{"formula": "Na3Li2SbO5", "sg": "C2/m", "xc": "G0W0 from r2SCAN (with r2SCAN's spin-orbit coupling added)", "calculated minimum direct band gap (G0W0+SOC) [eV]": 5.36, "calculated G₀W₀+SOC gap difference E_g(direct) − E_g(fundamental) [eV]": 0.35}
{"formula": "hafnium(IV) oxide", "sg": "Pmn21", "xc": "G0W0 from r2SCAN (with r2SCAN's spin-orbit coupling added)", "calculated minimum direct band gap (G0W0+SOC) [eV]": 6.09, "calculated G₀W₀+SOC gap difference E_g(direct) − E_g(fundamental) [eV]": 0.26}
{"formula": "PbHfS3", "sg": "Pnma", "xc": "G0W0 from r2SCAN (with r2SCAN's spin-orbit coupling added)", "calculated minimum direct band gap (G0W0+SOC) [eV]": 2.06, "calculated G₀W₀+SOC gap difference E_g(direct) − E_g(fundamental) [eV]": 0.23}
{"formula": "SrO3", "sg": "Aea2", "xc": "G0W0 from r2SCAN (with r2SCAN's spin-orbit coupling added)", "calculated minimum direct band gap (G0W0+SOC) [eV]": 5.84, "calculated G₀W₀+SOC gap difference E_g(direct) − E_g(fundamental) [eV]": 0.00}
{"formula": "theta-aluminum(III) oxide", "xc": "G0W0 from r2SCAN", "calculated minimum direct band gap (G0W0+SOC) [eV]": 8.47, "calculated G₀W₀+SOC gap difference E_g(direct) − E_g(fundamental) [eV]": 0.37}
{"formula": "SnP2O7", "sg": "P21/c", "xc": "G0W0 from r2SCAN (with r2SCAN's spin-orbit coupling added)", "calculated minimum direct band gap (G0W0+SOC) [eV]": 7.88, "calculated G₀W₀+SOC gap difference E_g(direct) − E_g(fundamental) [eV]": 0.00}
{"formula": "Ca2OBr2", "sg": "P21/c", "xc": "G0W0 from r2SCAN (with r2SCAN's spin-orbit coupling added)", "calculated minimum direct band gap (G0W0+SOC) [eV]": 6.33, "calculated G₀W₀+SOC gap difference E_g(direct) − E_g(fundamental) [eV]": 0.02}
{"formula": "Zn2SiS2", "sg": "R3m", "xc": "G0W0 from r2SCAN (with r2SCAN's spin-orbit coupling added)", "calculated minimum direct band gap (G0W0+SOC) [eV]": 2.30, "calculated G₀W₀+SOC gap difference E_g(direct) − E_g(fundamental) [eV]": 0.00}
{"formula": "CuAu-ordered Ga0.5Al0.5N", "xc": "G0W0 from r2SCAN (with r2SCAN's spin-orbit coupling added)", "calculated minimum direct band gap (G0W0+SOC) [eV]": 4.67, "calculated G₀W₀+SOC gap difference E_g(direct) − E_g(fundamental) [eV]": 0.00}
{"formula": "HgGaGeSi4As3", "sg": "P1", "xc": "G0W0 from r2SCAN (with r2SCAN's spin-orbit coupling added)", "calculated minimum direct band gap (G0W0+SOC) [eV]": 1.62, "calculated G₀W₀+SOC gap difference E_g(direct) − E_g(fundamental) [eV]": 0.30}
{"formula": "calciborite (CaB2O4)", "sg": "Pccn", "xc": "G0W0 from r2SCAN", "calculated minimum direct band gap (G0W0+SOC) [eV]": 9.19, "calculated G₀W₀+SOC gap difference E_g(direct) − E_g(fundamental) [eV]": 0.00}
{"formula": "Zn5BeSe4Br4", "sg": "P-42m", "xc": "G0W0 from r2SCAN (with r2SCAN's spin-orbit coupling added)", "calculated minimum direct band gap (G0W0+SOC) [eV]": 4.07, "calculated G₀W₀+SOC gap difference E_g(direct) − E_g(fundamental) [eV]": 0.00}
{"formula": "HgP2", "sg": "P63/mmc", "xc": "G0W0 from r2SCAN (with r2SCAN's spin-orbit coupling added)", "calculated minimum direct band gap (G0W0+SOC) [eV]": 0.93, "calculated G₀W₀+SOC gap difference E_g(direct) − E_g(fundamental) [eV]": 0.17}
{"formula": "CaBeB2O5", "sg": "C2", "xc": "G0W0 from r2SCAN", "calculated minimum direct band gap (G0W0+SOC) [eV]": 9.06, "calculated G₀W₀+SOC gap difference E_g(direct) − E_g(fundamental) [eV]": 0.51}
{"formula": "ordered Ge0.25Si0.75C", "sg": "Pmn21", "xc": "G0W0 from r2SCAN (with r2SCAN's spin-orbit coupling added)", "calculated minimum direct band gap (G0W0+SOC) [eV]": 3.80, "calculated G₀W₀+SOC gap difference E_g(direct) − E_g(fundamental) [eV]": 0.26}
{"formula": "B2AsP", "sg": "I-42d", "xc": "G0W0 from r2SCAN (with r2SCAN's spin-orbit coupling added)", "calculated minimum direct band gap (G0W0+SOC) [eV]": 2.20, "calculated G₀W₀+SOC gap difference E_g(direct) − E_g(fundamental) [eV]": 0.20}
{"formula": "ordered Cs0.5K0.5I", "sg": "P4/mmm", "xc": "G0W0 from r2SCAN (with r2SCAN's spin-orbit coupling added)", "calculated minimum direct band gap (G0W0+SOC) [eV]": 5.97, "calculated G₀W₀+SOC gap difference E_g(direct) − E_g(fundamental) [eV]": 0.00}
{"formula": "thortveitite-type indium digermanate", "xc": "G0W0 from r2SCAN (with r2SCAN's spin-orbit coupling added)", "calculated minimum direct band gap (G0W0+SOC) [eV]": 4.57, "calculated G₀W₀+SOC gap difference E_g(direct) − E_g(fundamental) [eV]": 0.00}
{"formula": "ScSbO3", "sg": "R-3", "xc": "G0W0 from r2SCAN (with r2SCAN's spin-orbit coupling added)", "calculated minimum direct band gap (G0W0+SOC) [eV]": 6.32, "calculated G₀W₀+SOC gap difference E_g(direct) − E_g(fundamental) [eV]": 0.77}
{"formula": "CoSbS", "sg": "Pbca", "xc": "G0W0 from r2SCAN (with r2SCAN's spin-orbit coupling added)", "calculated minimum direct band gap (G0W0+SOC) [eV]": 0.93, "calculated G₀W₀+SOC gap difference E_g(direct) − E_g(fundamental) [eV]": 0.05}
{"formula": "PbSn3O8", "sg": "C222", "xc": "G0W0 from r2SCAN (with r2SCAN's spin-orbit coupling added)", "calculated minimum direct band gap (G0W0+SOC) [eV]": 2.84, "calculated G₀W₀+SOC gap difference E_g(direct) − E_g(fundamental) [eV]": 0.04}
{"formula": "NaBC5", "sg": "P-6m2", "xc": "G0W0 from r2SCAN", "calculated minimum direct band gap (G0W0+SOC) [eV]": 1.02, "calculated G₀W₀+SOC gap difference E_g(direct) − E_g(fundamental) [eV]": 0.21}
{"formula": "argutite (germanium(IV) oxide)", "xc": "G0W0 from r2SCAN (with r2SCAN's spin-orbit coupling added)", "calculated minimum direct band gap (G0W0+SOC) [eV]": 4.50, "calculated G₀W₀+SOC gap difference E_g(direct) − E_g(fundamental) [eV]": 0.00}
{"formula": "BP7O10N6", "sg": "P1", "xc": "G0W0 from r2SCAN", "calculated minimum direct band gap (G0W0+SOC) [eV]": 8.94, "calculated G₀W₀+SOC gap difference E_g(direct) − E_g(fundamental) [eV]": 0.28}